Relaxed structures from a DFT study of interstitial B at the prismatic ⟨a⟩ edge dislocation in Zr (P63/mmc)

They can include metastable forms and reference structures, such as a clean host or a free molecule. Learned potentials proposed many of the starting structures, and made any amorphous part.

The defect in the dipole's cell (BZr648), relaxed in PBEsol with the first 422 atoms held:
649
Lattice="42.8226 0 0 1.4974 33.2304 0 0 0 10.2462" pbc="T T T"
Zr 42.098 1.768 0.001
Zr 2.595 1.905 0.001
Zr 5.899 1.98 0.001
Zr 9.207 1.999 0
Zr 12.515 1.992 0
Zr 15.815 1.95 0.001
Zr 37.131 4.336 0.002
Zr 40.414 4.427 0.001
Zr 20.778 4.509 0.001
Zr 0.894 4.551 0.001
Zr 17.471 4.646 0.001
Zr 4.231 4.682 0.001
Zr 7.544 4.727 0
Zr 10.853 4.735 0
Zr 14.162 4.714 0.001
Zr 28.981 7.032 0.002
Zr 32.212 7.011 0.002
Zr 35.45 7.041 0.002
Zr 25.745 7.098 0.002
Zr 38.702 7.116 0.001
Zr 22.488 7.199 0.002
Zr 41.988 7.227 0.001
Zr 19.185 7.325 0.002
Zr 2.51 7.369 0
Zr 5.886 7.537 -0.001
Zr 15.815 7.493 0.002
Zr 9.193 7.571 0
Zr 12.492 7.559 0
Zr 27.467 9.833 0.002
Zr 30.615 9.784 0.002
Zr 33.768 9.786 0.002
Zr 36.917 9.84 0.002
Zr 24.33 9.92 0.002
Zr 40.05 9.937 0.001
Zr 21.213 10.041 0.002
Zr 43.151 10.082 0
Zr 18.153 10.219 0.001
Zr 3.355 10.304 0
Zr 6.324 10.525 0
Zr 15.158 10.459 0
Zr 9.267 10.57 -0.001
Zr 12.204 10.558 0.001
Zr 29.077 12.608 0.002
Zr 32.178 12.577 0.002
Zr 35.278 12.61 0.002
Zr 25.98 12.685 0.002
Zr 38.373 12.695 0.002
Zr 22.896 12.801 0.002
Zr 41.447 12.831 0.001
Zr 1.659 13.036 0
Zr 19.847 12.976 0.001
Zr 4.687 13.236 0
Zr 16.818 13.181 0.001
Zr 7.727 13.33 0
Zr 10.751 13.344 0
Zr 13.777 13.309 0.001
Zr 36.757 15.468 0.002
Zr 24.507 15.57 0.001
Zr 39.818 15.588 0.002
Zr 21.46 15.733 0.001
Zr 42.86 15.772 0.001
Zr 18.414 15.911 0.001
Zr 3.085 15.954 0
Zr 15.351 16.044 0
Zr 6.154 16.076 0
Zr 9.221 16.135 0
Zr 12.281 16.124 0
Zr 41.251 18.511 0.001
Zr 1.485 18.677 0.001
Zr 19.999 18.65 0.001
Zr 4.565 18.797 0
Zr 16.923 18.771 0
Zr 7.654 18.88 0
Zr 10.747 18.906 0
Zr 13.839 18.861 0
Zr 42.685 21.39 0.002
Zr 2.952 21.513 0.001
Zr 18.519 21.497 0
Zr 6.061 21.604 0
Zr 12.302 21.647 0
Zr 15.416 21.59 0
Zr 9.18 21.653 0
Zr 1.312 24.213 0.001
Zr 4.434 24.31 0.001
Zr 17.028 24.303 0
Zr 7.579 24.374 0
Zr 10.735 24.395 0
Zr 13.888 24.37 0
Zr 2.624 26.989 0.001
Zr 5.873 27.066 0.001
Zr 9.109 27.109 0
Zr 12.341 27.111 0
Zr 15.57 27.069 0
Zr 43.692 29.613 0.001
Zr 4.163 29.723 0.001
Zr 17.263 29.738 0
Zr 7.441 29.791 0
Zr 10.717 29.817 0
Zr 13.992 29.8 0
Zr 2.478 32.367 0.001
Zr 5.774 32.464 0.001
Zr 9.064 32.509 0
Zr 12.359 32.514 0
Zr 15.648 32.483 0.001
Zr 40.465 0.885 2.563
Zr 0.959 1.019 2.562
Zr 17.437 1.04 2.562
Zr 4.252 1.104 2.562
Zr 7.548 1.144 2.562
Zr 10.858 1.146 2.562
Zr 14.158 1.115 2.562
Zr 38.778 3.525 2.563
Zr 42.074 3.641 2.563
Zr 19.111 3.702 2.562
Zr 2.565 3.772 2.562
Zr 5.868 3.815 2.562
Zr 9.192 3.811 2.562
Zr 12.52 3.81 2.562
Zr 15.829 3.793 2.562
Zr 33.822 6.127 2.563
Zr 24.126 6.227 2.563
Zr 37.06 6.177 2.563
Zr 20.871 6.325 2.563
Zr 40.314 6.259 2.563
Zr 0.78 6.364 2.562
Zr 4.149 6.444 2.561
Zr 7.514 6.436 2.561
Zr 10.855 6.436 2.562
Zr 14.204 6.439 2.563
Zr 17.565 6.43 2.563
Zr 32.183 8.837 2.564
Zr 25.886 8.916 2.563
Zr 29.029 8.854 2.564
Zr 35.339 8.866 2.564
Zr 38.481 8.937 2.563
Zr 22.765 9.011 2.563
Zr 41.598 9.038 2.562
Zr 19.672 9.122 2.563
Zr 1.852 9.156 2.561
Zr 7.788 9.242 2.561
Zr 10.742 9.245 2.56
Zr 13.693 9.245 2.559
Zr 4.849 9.253 2.56
Zr 16.643 9.253 2.563
Zr 27.494 11.63 2.563
Zr 30.61 11.58 2.564
Zr 33.733 11.583 2.563
Zr 36.851 11.641 2.563
Zr 24.39 11.719 2.563
Zr 39.957 11.738 2.563
Zr 21.299 11.835 2.563
Zr 43.042 11.869 2.562
Zr 3.256 12.031 2.561
Zr 18.245 11.991 2.562
Zr 6.252 12.135 2.561
Zr 9.245 12.12 2.561
Zr 12.247 12.128 2.562
Zr 15.234 12.129 2.562
Zr 32.161 14.324 2.564
Zr 25.983 14.445 2.563
Zr 29.068 14.361 2.563
Zr 35.254 14.362 2.564
Zr 38.341 14.453 2.564
Zr 22.905 14.56 2.562
Zr 41.419 14.58 2.563
Zr 19.847 14.716 2.562
Zr 1.649 14.751 2.562
Zr 4.686 14.91 2.562
Zr 16.806 14.877 2.562
Zr 7.721 14.977 2.562
Zr 10.741 14.984 2.562
Zr 13.764 14.97 2.562
Zr 39.817 17.304 2.563
Zr 21.44 17.472 2.562
Zr 42.862 17.494 2.562
Zr 18.396 17.64 2.562
Zr 3.083 17.668 2.562
Zr 6.146 17.778 2.561
Zr 9.209 17.829 2.561
Zr 12.265 17.821 2.561
Zr 15.333 17.754 2.562
Zr 41.238 20.234 2.563
Zr 1.455 20.429 2.563
Zr 16.929 20.532 2.562
Zr 4.534 20.555 2.562
Zr 7.631 20.631 2.562
Zr 13.832 20.615 2.561
Zr 10.731 20.654 2.562
Zr 42.577 23.181 2.563
Zr 2.863 23.314 2.562
Zr 6 23.404 2.562
Zr 12.303 23.443 2.561
Zr 15.45 23.387 2.561
Zr 9.15 23.45 2.561
Zr 43.78 26.027 2.563
Zr 4.234 26.131 2.562
Zr 17.187 26.119 2.561
Zr 7.483 26.199 2.562
Zr 10.718 26.221 2.562
Zr 13.95 26.192 2.561
Zr 2.528 28.824 2.562
Zr 5.808 28.908 2.562
Zr 15.611 28.906 2.561
Zr 9.079 28.956 2.562
Zr 12.346 28.957 2.561
Zr 43.67 31.486 2.562
Zr 4.143 31.59 2.562
Zr 17.265 31.596 2.562
Zr 7.425 31.656 2.562
Zr 10.708 31.683 2.562
Zr 13.991 31.662 2.562
Zr 42.098 1.768 5.124
Zr 2.595 1.905 5.124
Zr 5.899 1.98 5.124
Zr 9.207 1.999 5.123
Zr 12.515 1.992 5.123
Zr 15.815 1.95 5.124
Zr 37.131 4.336 5.125
Zr 40.414 4.427 5.124
Zr 20.778 4.509 5.124
Zr 0.894 4.551 5.124
Zr 17.471 4.646 5.124
Zr 4.231 4.682 5.124
Zr 7.544 4.728 5.123
Zr 10.853 4.735 5.123
Zr 14.162 4.714 5.124
Zr 28.981 7.032 5.125
Zr 32.212 7.011 5.125
Zr 35.45 7.041 5.125
Zr 25.745 7.098 5.125
Zr 38.702 7.116 5.125
Zr 22.489 7.199 5.125
Zr 41.988 7.227 5.124
Zr 19.185 7.325 5.125
Zr 2.51 7.369 5.123
Zr 5.886 7.537 5.122
Zr 15.815 7.493 5.125
Zr 9.193 7.571 5.123
Zr 12.492 7.559 5.123
Zr 27.467 9.833 5.125
Zr 30.615 9.784 5.125
Zr 33.768 9.786 5.125
Zr 36.917 9.84 5.125
Zr 24.33 9.92 5.125
Zr 40.05 9.937 5.124
Zr 21.213 10.041 5.125
Zr 43.151 10.082 5.123
Zr 18.153 10.219 5.124
Zr 3.355 10.304 5.123
Zr 6.324 10.525 5.123
Zr 15.158 10.459 5.123
Zr 9.267 10.57 5.123
Zr 12.204 10.558 5.124
Zr 29.077 12.608 5.125
Zr 32.178 12.577 5.125
Zr 35.278 12.609 5.125
Zr 25.98 12.685 5.125
Zr 38.373 12.694 5.125
Zr 22.896 12.801 5.125
Zr 41.447 12.831 5.124
Zr 1.659 13.036 5.123
Zr 19.847 12.975 5.125
Zr 4.687 13.236 5.123
Zr 16.818 13.181 5.124
Zr 7.727 13.33 5.123
Zr 10.75 13.344 5.123
Zr 13.776 13.309 5.124
Zr 36.757 15.468 5.125
Zr 24.507 15.57 5.124
Zr 39.818 15.588 5.125
Zr 21.46 15.733 5.124
Zr 42.86 15.772 5.124
Zr 18.414 15.911 5.124
Zr 3.085 15.954 5.123
Zr 15.351 16.044 5.124
Zr 6.154 16.076 5.123
Zr 9.221 16.135 5.123
Zr 12.281 16.124 5.123
Zr 41.251 18.511 5.124
Zr 1.485 18.677 5.124
Zr 19.999 18.65 5.124
Zr 4.565 18.797 5.123
Zr 16.923 18.771 5.124
Zr 7.654 18.88 5.123
Zr 10.747 18.906 5.123
Zr 13.839 18.861 5.123
Zr 42.685 21.39 5.125
Zr 2.952 21.513 5.124
Zr 18.519 21.497 5.123
Zr 6.061 21.604 5.123
Zr 12.302 21.647 5.123
Zr 15.416 21.59 5.123
Zr 9.18 21.653 5.123
Zr 1.312 24.213 5.125
Zr 4.434 24.31 5.124
Zr 17.028 24.303 5.123
Zr 7.579 24.374 5.123
Zr 10.735 24.395 5.123
Zr 13.888 24.37 5.123
Zr 2.624 26.989 5.124
Zr 5.873 27.066 5.124
Zr 9.109 27.109 5.123
Zr 12.341 27.111 5.123
Zr 15.57 27.069 5.123
Zr 43.693 29.613 5.124
Zr 4.163 29.723 5.124
Zr 17.263 29.738 5.123
Zr 7.441 29.791 5.123
Zr 10.717 29.817 5.123
Zr 13.992 29.8 5.123
Zr 2.478 32.367 5.124
Zr 5.774 32.464 5.124
Zr 9.064 32.509 5.124
Zr 12.359 32.514 5.123
Zr 15.648 32.483 5.124
Zr 40.465 0.885 7.686
Zr 0.959 1.019 7.685
Zr 17.437 1.04 7.685
Zr 4.252 1.104 7.685
Zr 7.547 1.144 7.685
Zr 10.857 1.146 7.685
Zr 14.158 1.115 7.685
Zr 38.778 3.526 7.686
Zr 42.074 3.641 7.686
Zr 19.111 3.702 7.685
Zr 2.565 3.772 7.686
Zr 5.868 3.815 7.685
Zr 9.192 3.811 7.685
Zr 12.52 3.81 7.685
Zr 15.829 3.793 7.685
Zr 33.822 6.127 7.686
Zr 24.126 6.227 7.686
Zr 37.06 6.177 7.686
Zr 20.871 6.325 7.686
Zr 40.314 6.259 7.686
Zr 0.78 6.364 7.685
Zr 4.149 6.444 7.684
Zr 7.513 6.436 7.684
Zr 10.855 6.436 7.685
Zr 14.203 6.439 7.686
Zr 17.565 6.43 7.686
Zr 32.183 8.837 7.687
Zr 25.886 8.916 7.686
Zr 29.029 8.854 7.687
Zr 35.339 8.866 7.687
Zr 38.481 8.937 7.686
Zr 22.765 9.011 7.686
Zr 41.598 9.038 7.685
Zr 19.672 9.122 7.686
Zr 1.852 9.156 7.684
Zr 7.788 9.242 7.684
Zr 10.742 9.245 7.683
Zr 13.693 9.245 7.682
Zr 4.849 9.253 7.683
Zr 16.643 9.253 7.686
Zr 27.495 11.63 7.686
Zr 30.61 11.58 7.687
Zr 33.733 11.583 7.687
Zr 36.851 11.641 7.686
Zr 24.39 11.719 7.686
Zr 39.957 11.738 7.686
Zr 21.299 11.835 7.686
Zr 43.042 11.869 7.685
Zr 3.256 12.031 7.684
Zr 18.245 11.991 7.685
Zr 6.252 12.135 7.684
Zr 9.245 12.12 7.684
Zr 12.247 12.129 7.685
Zr 15.234 12.129 7.685
Zr 32.161 14.324 7.687
Zr 25.983 14.445 7.686
Zr 29.068 14.36 7.687
Zr 35.254 14.362 7.687
Zr 38.341 14.453 7.687
Zr 22.905 14.56 7.686
Zr 41.419 14.58 7.686
Zr 19.847 14.716 7.685
Zr 1.649 14.751 7.685
Zr 4.686 14.91 7.685
Zr 16.806 14.877 7.685
Zr 7.721 14.977 7.685
Zr 10.741 14.984 7.685
Zr 13.764 14.969 7.685
Zr 39.817 17.304 7.686
Zr 21.44 17.472 7.685
Zr 42.862 17.494 7.685
Zr 18.396 17.64 7.685
Zr 3.083 17.668 7.685
Zr 6.146 17.778 7.684
Zr 9.209 17.829 7.684
Zr 12.265 17.821 7.684
Zr 15.333 17.754 7.685
Zr 41.238 20.234 7.686
Zr 1.455 20.429 7.686
Zr 16.929 20.532 7.684
Zr 4.534 20.555 7.685
Zr 7.631 20.631 7.685
Zr 13.832 20.615 7.684
Zr 10.731 20.654 7.685
Zr 42.577 23.181 7.686
Zr 2.863 23.314 7.685
Zr 6 23.404 7.685
Zr 12.303 23.443 7.684
Zr 15.45 23.387 7.684
Zr 9.15 23.45 7.684
Zr 43.78 26.027 7.686
Zr 4.234 26.131 7.685
Zr 17.187 26.119 7.684
Zr 7.483 26.199 7.685
Zr 10.719 26.221 7.684
Zr 13.95 26.192 7.684
Zr 2.528 28.824 7.685
Zr 5.808 28.908 7.685
Zr 15.611 28.906 7.684
Zr 9.079 28.956 7.684
Zr 12.346 28.957 7.685
Zr 43.67 31.486 7.686
Zr 4.143 31.59 7.685
Zr 17.265 31.596 7.685
Zr 7.425 31.656 7.685
Zr 10.708 31.683 7.685
Zr 13.991 31.662 7.685
Zr 35.519 1.591 0.002
Zr 22.39 1.725 0.001
Zr 38.801 1.661 0.002
Zr 19.1 1.846 0.001
Zr 27.326 4.311 0
Zr 30.589 4.269 0.001
Zr 33.858 4.283 0.001
Zr 24.056 4.399 0.001
Zr 30.637 15.4 0.003
Zr 33.695 15.4 0.003
Zr 27.569 15.462 0.002
Zr 29.134 18.244 0.003
Zr 32.158 18.231 0.005
Zr 26.093 18.335 0
Zr 35.178 18.251 0.003
Zr 38.215 18.342 0.001
Zr 23.053 18.49 0
Zr 27.662 21.086 0.005
Zr 30.653 21.086 0.001
Zr 33.653 21.092 0.01
Zr 36.64 21.095 0.001
Zr 39.641 21.225 0.001
Zr 29.189 23.959 0.049
Zr 32.155 23.973 0.034
Zr 38.042 23.972 0
Zr 23.224 24.085 0
Zr 41.049 24.098 0.001
Zr 28.754 26.778 0.021
Zr 32.123 26.784 0.019
Zr 38.83 26.791 0.002
Zr 22.05 26.895 -0.001
Zr 42.171 26.889 0.001
Zr 18.801 26.991 -0.001
Zr 27.061 29.443 0.009
Zr 30.426 29.436 0.019
Zr 33.805 29.429 0.008
Zr 37.099 29.425 0.003
Zr 23.807 29.521 0.003
Zr 40.385 29.482 0.001
Zr 20.529 29.643 0
Zr 35.406 32.103 0.004
Zr 38.696 32.148 0.003
Zr 25.488 32.19 0.005
Zr 41.987 32.235 0.002
Zr 22.208 32.294 0.003
Zr 18.924 32.408 0.001
Zr 30.688 22.65 2.546
Zr 33.792 25.643 2.538
Zr 27.079 25.716 2.524
Zr 30.452 25.666 2.546
Zr 23.731 25.887 2.547
Zr 28.743 28.531 2.538
Zr 32.119 28.507 2.543
Zr 30.427 31.279 2.54
Zr 27.281 0.747 2.556
Zr 30.592 0.721 2.557
Zr 33.88 0.732 2.563
Zr 24.004 0.821 2.562
Zr 37.167 0.784 2.563
Zr 20.72 0.932 2.562
Zr 28.945 3.426 2.558
Zr 32.222 3.42 2.563
Zr 25.673 3.487 2.563
Zr 35.497 3.452 2.563
Zr 22.398 3.581 2.562
Zr 30.589 6.118 2.562
Zr 27.361 6.154 2.562
Zr 30.62 17.098 2.565
Zr 33.685 17.095 2.565
Zr 27.55 17.17 2.564
Zr 36.754 17.17 2.564
Zr 24.487 17.298 2.562
Zr 29.119 19.899 2.561
Zr 32.151 19.87 2.565
Zr 35.176 19.902 2.567
Zr 26.081 20.026 2.563
Zr 38.216 20.021 2.563
Zr 23.053 20.227 2.561
Zr 20.008 20.407 2.562
Zr 33.627 22.642 2.572
Zr 27.727 22.75 2.571
Zr 36.566 22.729 2.562
Zr 24.743 22.988 2.561
Zr 39.54 22.974 2.562
Zr 21.691 23.164 2.56
Zr 18.583 23.293 2.561
Zr 37.092 25.706 2.555
Zr 40.462 25.892 2.561
Zr 20.437 26.012 2.559
Zr 35.414 28.502 2.567
Zr 25.452 28.571 2.566
Zr 38.724 28.563 2.564
Zr 22.149 28.708 2.562
Zr 42.054 28.706 2.563
Zr 18.876 28.818 2.561
Zr 33.74 31.233 2.568
Zr 27.12 31.278 2.566
Zr 37.046 31.261 2.563
Zr 40.349 31.348 2.563
Zr 23.83 31.378 2.562
Zr 20.539 31.499 2.562
Zr 25.672 1.625 5.121
Zr 28.947 1.562 5.116
Zr 32.232 1.55 5.122
Zr 35.516 1.589 5.126
Zr 22.391 1.725 5.125
Zr 38.799 1.66 5.125
Zr 19.101 1.847 5.124
Zr 27.328 4.314 5.124
Zr 30.588 4.271 5.125
Zr 33.858 4.282 5.125
Zr 24.056 4.399 5.124
Zr 30.636 15.399 5.125
Zr 33.694 15.399 5.126
Zr 27.569 15.461 5.125
Zr 29.132 18.244 5.126
Zr 32.16 18.228 5.128
Zr 35.18 18.249 5.127
Zr 26.091 18.336 5.126
Zr 38.215 18.341 5.125
Zr 23.053 18.491 5.124
Zr 27.663 21.088 5.135
Zr 30.652 21.071 5.116
Zr 33.657 21.086 5.141
Zr 36.643 21.094 5.126
Zr 24.654 21.225 5.119
Zr 39.642 21.226 5.124
Zr 21.605 21.376 5.122
Zr 29.219 23.915 5.11
Zr 32.159 23.904 5.139
Zr 26.262 23.967 5.114
Zr 35.095 23.98 5.118
Zr 38.04 23.976 5.124
Zr 23.225 24.098 5.119
Zr 41.05 24.1 5.125
Zr 20.144 24.205 5.122
Zr 25.306 26.783 5.113
Zr 28.652 26.761 5.065
Zr 32.156 26.756 5.073
Zr 35.51 26.789 5.114
Zr 38.84 26.789 5.125
Zr 22.042 26.895 5.121
Zr 42.172 26.888 5.125
Zr 18.798 26.992 5.123
Zr 27.06 29.433 5.116
Zr 30.419 29.417 5.067
Zr 33.797 29.408 5.12
Zr 37.096 29.426 5.123
Zr 23.8 29.526 5.121
Zr 40.387 29.483 5.125
Zr 20.524 29.644 5.123
Zr 28.776 32.115 5.123
Zr 32.09 32.087 5.124
Zr 35.402 32.099 5.123
Zr 38.692 32.146 5.124
Zr 25.489 32.19 5.123
Zr 41.987 32.236 5.125
Zr 22.208 32.296 5.123
Zr 18.925 32.409 5.124
B 30.397 27.523 6.421
Zr 27.284 0.745 7.683
Zr 30.585 0.718 7.683
Zr 33.879 0.73 7.686
Zr 24.003 0.82 7.686
Zr 37.167 0.784 7.686
Zr 20.718 0.932 7.685
Zr 28.945 3.422 7.686
Zr 32.222 3.418 7.684
Zr 25.672 3.486 7.683
Zr 35.497 3.452 7.686
Zr 22.398 3.581 7.686
Zr 30.588 6.117 7.686
Zr 27.361 6.153 7.686
Zr 30.62 17.095 7.687
Zr 33.685 17.094 7.688
Zr 27.55 17.17 7.686
Zr 36.754 17.171 7.687
Zr 24.487 17.3 7.686
Zr 29.124 19.898 7.69
Zr 32.147 19.863 7.694
Zr 35.175 19.904 7.69
Zr 26.082 20.036 7.685
Zr 38.215 20.022 7.686
Zr 23.056 20.23 7.682
Zr 20.01 20.408 7.684
Zr 30.678 22.613 7.686
Zr 33.615 22.656 7.711
Zr 36.561 22.731 7.686
Zr 27.741 22.768 7.7
Zr 24.751 22.995 7.679
Zr 39.539 22.972 7.684
Zr 21.696 23.165 7.682
Zr 18.584 23.293 7.684
Zr 30.475 25.609 7.704
Zr 27.047 25.722 7.697
Zr 33.805 25.651 7.681
Zr 37.088 25.705 7.685
Zr 23.731 25.887 7.689
Zr 40.46 25.891 7.688
Zr 20.438 26.013 7.683
Zr 28.758 28.521 7.733
Zr 32.083 28.495 7.724
Zr 35.426 28.504 7.688
Zr 25.427 28.576 7.683
Zr 38.722 28.562 7.686
Zr 22.148 28.708 7.685
Zr 42.052 28.706 7.686
Zr 18.877 28.819 7.684
Zr 33.757 31.24 7.685
Zr 27.096 31.289 7.687
Zr 30.42 31.27 7.702
Zr 37.049 31.263 7.688
Zr 40.348 31.348 7.686
Zr 23.823 31.38 7.687
Zr 20.539 31.5 7.685
Zr 28.948 1.548 10.242
Zr 25.666 1.63 10.244
Zr 32.238 1.557 10.244
Zr 24.651 21.216 10.244
Zr 21.604 21.373 10.245
Zr 26.247 23.962 10.239
Zr 35.102 23.984 10.239
Zr 20.146 24.203 10.244
Zr 25.36 26.801 10.239
Zr 35.473 26.794 10.244
Zr 28.759 32.101 10.24
Zr 32.111 32.075 10.241
